Relaxed structures from a DFT study of these cases:
- an O vacancy with added 2 H near the interface of SiO2 on relaxed Si0.5Ge0.5(001)
- an O vacancy near the interface of SiO2 on relaxed Si0.5Ge0.5(001)

They can include metastable forms and reference structures, such as a clean host or a free molecule. Learned potentials proposed many of the starting structures, and made any amorphous part.

A periodic cell (Ge47H6O71Si89), relaxed in HSE06:
213
Lattice="11.1006 0 0 0 11.1006 0 0.0499 0.6202 30.3851" pbc="T T T"
O 10.426 5.555 0.147
O 10.949 0.361 0.351
O 5.375 9.186 0.416
Ge 6.646 1.159 0.53
Ge 1.683 7.319 0.5
O 3.542 10.959 0.464
Si 4.701 4.792 0.731
Si 0.961 1.47 0.806
Si 6.619 6.304 0.765
Si 9.931 10.27 0.826
Si 9.519 4.456 0.925
Si 5.852 8.309 1.719
Si 2.712 0.328 1.829
Ge 5.634 2.931 1.926
Si 2.854 5.744 1.899
Ge 0.111 8.566 1.944
Si 8.233 0.162 2.056
Ge 10.982 3.043 2.116
Si 8.196 5.653 2.345
Ge 4.235 7.193 3.239
Ge 4.127 1.597 3.299
Si 1.461 4.386 3.321
Si 6.98 9.744 3.307
Si 1.538 9.904 3.308
Ge 9.733 7.183 3.365
Ge 9.597 1.577 3.463
Si 6.937 4.166 3.56
Ge 5.533 11.184 4.645
Ge 0.04 0.13 4.698
Si 2.79 2.999 4.717
Ge 0.036 5.721 4.726
Ge 5.513 5.683 4.739
Si 2.862 8.542 4.706
Si 8.371 8.532 4.773
Si 8.328 2.922 4.933
Ge 1.434 1.568 6.097
Si 4.116 4.342 6.145
Ge 1.466 7.133 6.098
Ge 6.997 7.081 6.108
Si 4.163 9.888 6.122
Si 9.729 9.893 6.134
Ge 6.932 1.46 6.159
Si 9.736 4.353 6.16
Ge 0.043 2.976 7.516
Ge 5.547 2.957 7.507
Si 2.77 5.7 7.516
Si 8.35 5.692 7.521
Ge 0.041 8.531 7.513
Ge 5.587 8.526 7.489
Si 2.792 11.247 7.493
Si 8.351 11.211 7.528
Ge 4.134 1.553 8.909
Ge 9.712 1.552 8.887
Si 1.434 4.336 8.909
Si 6.987 4.32 8.889
Ge 4.155 7.114 8.874
Ge 9.706 7.11 8.902
Si 1.448 9.894 8.905
Si 6.988 9.869 8.901
Si 2.792 2.984 10.288
Si 8.361 2.968 10.263
Ge 5.559 5.689 10.263
Ge 11.112 5.675 10.287
Si 2.807 8.518 10.277
Si 8.324 8.515 10.277
Ge 5.583 11.245 10.283
Ge 0.035 11.254 10.297
Si 9.686 9.877 11.629
Ge 1.448 1.594 11.706
Ge 7.006 1.585 11.669
Si 4.146 4.342 11.665
Si 9.702 4.309 11.671
Ge 1.455 7.074 11.663
Ge 6.959 7.106 11.672
Si 4.17 9.877 11.657
Ge 5.596 3.039 13.042
Si 8.322 5.666 13.013
Ge 11.079 8.484 12.97
Si 2.85 11.26 13.032
Si 8.368 11.251 13.028
Ge 0.028 3.015 13.115
Si 2.787 5.648 13.095
Ge 5.528 8.505 13.085
Si 1.399 9.871 14.26
Ge 4.249 1.591 14.428
Ge 9.708 7.015 14.382
Si 7.011 9.879 14.38
Ge 9.691 1.578 14.455
Si 6.953 4.426 14.479
Ge 4.093 7.079 14.505
Si 1.443 4.338 14.572
Si 2.607 8.508 15.739
Si 8.377 8.5 15.694
Ge 0.081 11.225 15.732
Si 8.299 3.015 15.796
Ge 5.703 11.249 15.813
Si 2.814 2.882 15.895
Ge 5.583 5.803 15.96
Ge 11.12 5.759 15.962
Si 1.991 0.854 16.948
Si 10.17 9.43 16.899
Ge 3.73 10.254 16.854
Si 0.781 7.777 17.086
Si 7.126 1.558 17.18
Si 4.267 4.237 17.231
Si 7.097 7.254 17.206
Ge 9.833 4.113 17.285
H 10.901 3.006 17.488
H 8.003 6.289 17.877
O 8.354 0.932 18.097
H 3.933 9.858 18.312
Si 5.443 2.57 18.423
O 3.418 5.091 18.392
O 6.481 8.266 18.359
O 9.786 9.845 18.45
O 1.764 0.753 18.605
O 4.266 1.465 18.726
O 0.906 7.734 18.75
Si 8.902 10.973 19.186
O 0.993 5.258 19.402
Si 2.852 1.54 19.509
O 2.259 3.023 19.534
Si 2.435 4.596 19.579
Si 9.354 4.784 19.567
O 9.857 6.348 19.736
Si 0.341 6.678 19.83
Si 6.594 8.995 19.794
O 7.588 10.264 19.811
O 5.899 3.026 19.913
O 7.828 4.746 20.099
O 9.827 0.632 20.296
O 5.126 9.516 20.279
H 10.118 3.882 20.455
Si 6.531 4.171 20.84
O 7.109 7.938 20.914
O 3.109 1.06 21.014
O 5.483 5.382 20.973
O 2.933 4.969 21.06
O 3.814 7.407 21.121
O 0.714 7.101 21.34
Si 4.309 8.886 21.535
Si 4.111 5.9 21.611
Si 10.396 11.375 21.777
O 3.043 9.762 21.982
O 9.88 9.87 22.013
O 0.896 11.374 22.026
Si 2.499 11.272 22.205
O 6.837 3.484 22.262
Si 6.818 7.95 22.502
O 5.393 8.702 22.743
O 9.749 1.264 22.865
Si 0.51 6.877 22.924
O 6.811 6.448 23.069
O 4.116 5.8 23.219
O 10.993 5.431 23.285
O 7.955 8.71 23.314
Si 9.5 9.091 23.36
O 10.536 7.897 23.524
O 3.036 0.665 23.649
O 1.899 7.081 23.709
Si 6.506 3.041 23.778
O 5.116 2.241 23.893
Si 9.229 1.954 24.222
O 9.749 3.453 24.212
O 7.621 1.984 24.258
Si 3.153 6.347 24.4
Si 10.071 4.973 24.532
Si 7.119 5.897 24.559
Si 3.998 1.419 24.717
O 6.512 4.396 24.68
O 8.719 5.834 24.706
O 9.608 9.994 24.653
O 2.71 5.085 25.283
O 3.923 7.412 25.326
O 3.105 2.505 25.5
O 9.756 1.246 25.577
O 6.494 6.945 25.63
O 4.652 11.526 25.832
O 10.866 5.095 25.923
Si 10.137 10.814 25.891
O 0.64 10.645 26.03
Si 3.146 3.906 26.281
Si 5.169 7.575 26.345
O 5.25 9.139 26.767
O 4.581 4.193 26.957
Si 4.484 10.531 27.114
O 9.457 10.232 27.239
O 2.896 10.281 27.315
Si 1.427 10.9 27.424
O 2.135 3.846 27.51
Si 10.597 5.025 27.504
O 1.363 1.375 27.702
O 4.942 6.701 27.686
O 9.097 5.536 27.845
O 10.792 3.502 28.06
Si 5.139 5.152 28.127
O 0.56 6.027 28.212
Si 1.163 2.849 28.292
O 6.685 4.713 28.281
O 5.001 11.143 28.541
Si 10.148 9.686 28.594
O 0.609 10.153 28.601
O 10.202 8.091 28.749
Si 7.963 5.39 28.984
Si 0.155 7.036 29.413
O 4.398 4.984 29.554
H 7.422 2.293 29.678
O 7.439 6.786 29.662
O 1.563 2.83 29.847
O 9.327 10.309 29.829
O 8.572 4.436 30.162
Si 5.049 11.259 30.183
H 2.769 8.935 30.366
